Calculated properties

amorphous Si3N4 with 4.3 NH2 and 4.3 NH per nm², reaction [CH3O3S]* + Ru(tmm)(CO)3 → [CH3O3S]Ru(tmm)(CO)2* + CO (Ru(tmm)(CO)3 = tricarbonyl(trimethylenemethane)ruthenium) at a full inhibitor layer of methanesulfonic acid (bound by MeSO3H + NH2* → CH3SO3* + NH3; 3.4 per nm²), less one molecule per cell,, 1.16 nm² cell by r2SCAN+rVV10 (remark: an unconfirmed saddle; one patch of a glass that a learned potential made; the slab has a lower form) → q_Bader of the reacting O atom at the transition state -1.40 e, q_Bader of the reacting Ru atom at the transition state 0.89 e, q_Bader of the reacting C atom at the transition state 1.13 e
aqueous-phase H2O2 oxidation of the Ge-H bond in the GeH(GeH3)F-H cluster model of Ge, reactants plus 3 explicit H2O, etchant conc. 1 M, multistep oxidative route by ωB97M-V/SMD//B3LYP-D4 (remark: this method missed its lab check; probably too high, as this functional overestimates saddles with a long O-O bond) → electronic energy of the second transition state relative to the separated reactants (H-O forms, Ge-H breaks and O-O breaks) 91.2 kJ/mol
(111)-oriented SrTiO3/CaZrO3 perovskite superlattice, 3 and 1 cation planes in turn, stress-free, space group R3, pseudocubic axes a ≤ b ≤ c by GGA-PBEsol (remark: not checked against measurements; the cell is polar, so this may be a frozen ferroelectric's response; omits the quantum motion that keeps real SrTiO3 non-polar) → polarization estimated from nominal ionic charges 23.0 μC/cm2
gaseous RhCl(CO)2⁺, doublet, cation of: dicarbonylchlororhodium by ωB97X-D3(BJ) → Hirshfeld charge on Rh 0.68 e, Hirshfeld charge on Cl -0.12 e, minimum Hirshfeld fragment charge of one carbonyl ligand 0.20 e, most positive Hirshfeld charge on a single CO ligand 0.24 e, unpaired spin population on rhodium from Hirshfeld analysis 0.97, unpaired spin population on chlorine from Hirshfeld analysis 0.00
isolated Ru adatom on one W layer pseudomorphic with Mo(110) by r2SCAN+rVV10 (remark: the added element's arrangement is assumed) → distance to the closest W atom at the transition state for the easiest surface hop 2.34 Å, height above the topmost atom of the clean surface at the saddle point of the lowest-barrier hop 1.84 Å, net atomic charge from Bader analysis at the saddle of the easiest hop -0.54 e, magnitude of the adatom's Hirshfeld magnetic moment (spin only) at the easiest hop's transition state 0.00 Bohr magnetons
clean Ru(0001), reaction Ru(chd)(CO)3 → Ru(chd)(CO)2* + CO* (Ru(chd)(CO)3 = tricarbonyl(1,3-cyclohexadiene)ruthenium) at a full inhibitor layer of acetylacetone (enol) (bound by Hacac → C5H7O2* + ½ H2; 2.5 per nm²), A = 1.57 nm², P = 10 Pa by transition-state theory on optB88-vdW//r2SCAN+rVV10 (remark: not checked against measurements; from a constrained structure, not a true saddle; the inhibitors move aside, over an unknown barrier; the top may be a constrained point on the way into the layer; with estimated vibrations) → base-10 logarithm of the per-site net rate in s⁻¹ at 150 °C, assuming no competing reactions -8.0, base-10 logarithm of the per-site net rate in s⁻¹ at 250 °C, assuming no competing reactions -6.9, base-10 logarithm of the per-site net rate in s⁻¹ at 350 °C, assuming no competing reactions -6.1
ZrCl4 adsorbed on bare monoclinic HfO2(-111), coverage 0.76 per nm², intact by r2SCAN+rVV10 (remark: partly dissociated, with a bond stretched by over 18%) → adsorption-induced deformation energy of the surface 2.58 eV, ΔE_def of the adsorbate 2.97 eV, ΔE_int of the deformed adsorbate and slab -9.05 eV, nonlocal vdW term of the adsorption energy -0.70 eV, adsorption ΔZPE 0.03 eV, highest-frequency harmonic mode of the adsorbate 420 cm⁻¹
LuNiC2 (space group Amm2), r2SCAN structure, axes a < b < c by PBEsol + Boltzmann transport with a constant mean free path (remark: the same calculation in r2SCAN missed its lab check; the lattice has imaginary phonons at 295 K in one or more functionals; a component's sign depends on the scattering that is assumed; so anisotropic that a polycrystal's value can lie far from the mean) → ordinary RH at 295 K (H ∥ a, low-field limit, negative if electron-like) 21.7 ×10⁻¹⁰ m³/C, weak-field ordinary Hall coefficient at 295 K with the magnetic field along the b axis -2.03 ×10⁻¹⁰ m³/C, ordinary Hall coefficient R0 in the low-field limit (T = 295 K, H ∥ c, negative for electrons) -1.10 ×10⁻¹⁰ m³/C, low-field ordinary Hall constant at 295 K, averaged over field directions (positive if hole-like) 6.20 ×10⁻¹⁰ m³/C